orthorhombic Y₂Cu₂O₅ (space group Pna2₁)
functional: r²SCAN and HSE06
elastic constant (C11): 222 GPa
elastic constant (C12): 76.6 GPa
elastic constant (C13): 110 GPa
elastic constant (C22): 196 GPa
elastic constant (C23): 86.4 GPa
elastic constant (C33): 217 GPa

trigonal InGaTeSe (space group P3m1)
functional: r²SCAN+rVV10 and r²SCAN
elastic constant (C11): 69.6 GPa
elastic constant (C12): 18.5 GPa
elastic constant (C13): 13.8 GPa
elastic constant (C33): 27.2 GPa
elastic constant (C44): 10.0 GPa
elastic constant (C14): 5.7 GPa